Computed values

With optB88-vdW, we obtain for a sheet of Zr3S5Te (remark: doubtful) an electron affinity of 5.26 eV.
Calculations on a neutral Na vacancy (site 4 of 5) in Na8Cu5O10 [Cm] (46-atom cell) with HISS yield a net spin moment of the cell of 5 μB and a largest spin moment on one atom of 0.736 μB.
With HSE06, we obtain for a neutral tungsten monovacancy (VW) in Zr2WSi2 [P4/mbm, tetragonal] (30-atom simulation cell) a density of states within about 0.4 eV of the Fermi level of 0.305 states/eV per atom.
With HSE06, we obtain for the Mg2AuSn (110) surface [P4/mmm, tetragonal] (11.5-Å-thick slab) a theoretical band gap of 0.00 eV.
With HSE06, we obtain for the (110) surface of Rh5NiAl4 [P4/mmm] (8.4 Å film) a work function of 4.63 eV.
Calculations on the EuHg (110) surface [Pm-3m, cubic] (13.4-Å-thick slab) with PBEsol yield a net magnetic moment of 3.52 μB/atom.
With LDA, we obtain for the (100) surface of YTaGe [P4/nmm] (10.0 Å film) a work function of 3.90 eV.
Calculations on Ti3Ir2CuGaAl2 [Amm2, orthorhombic] with r²SCAN+SOC yield a density of states within about 0.4 eV of the Fermi level of 0.484 states/eV per atom.
With HSE06, we obtain for aluminum substituting for cobalt (AlCo) (8-fold site) in Co5Si3 [P63/mcm, hexagonal] (substitution level 1/20) a density of states within about 0.4 eV of the Fermi level of 0.126 states/eV per atom, a spin polarisation near the Fermi level of 27.37 %, a net spin moment of the cell of 24 μB and a largest spin moment on one atom of 1.764 μB.
With LDA, we obtain for the (010) surface of MgCoGa2 [P21/c] (10.7 Å film) a work function of 4.74 eV.
With BLYP, we obtain for the TiPd8 (001) surface [I4/mmm, tetragonal] (7.7-Å-thick slab) a theoretical band gap of 0.00 eV.
With MACE-MPA-0+D3(BJ) (machine-learned potential), we obtain for AlGaSb2O8 [Cm] a shear modulus (Hill average) of 65.14 GPa, a Young's modulus (Hill average) of 172.6 GPa, a highest zone-centre vibration of the computed cell of 914.3 cm⁻¹, an energy of mixing from GaSbO4 and AlSbO4 in the C2/m structure of 3.239 meV/atom, a Poisson's ratio (Hill average) of 0.325 and a longitudinal speed of sound in a polycrystal of 6.891 km/s.
Calculations on the Rb2NiCl5 (100) surface [I4mm, tetragonal] (14.1-Å-thick slab) with r2SCAN yield a net magnetic moment of 0.12 μB/atom.
With PET-MAD-S 1.6 (machine-learned potential), we obtain for niobium substituting for zirconium (NbZr) (8-fold site) in Zr5Ge4 [P63/mcm, hexagonal] (substitution level 1/20) a substitution energy of 0.57 eV.
Calculations on TiIrCuAl [F-43m] with PET-OMAD-S (machine-learned potential) (remark: without LO-TO splitting) yield a highest zone-center phonon frequency of 303 cm-1.
Calculations on the (10-10) surface of Y3PtIn5 [P-62m] (12.8 Å film) with HSEsol yield a work function of 3.74 eV.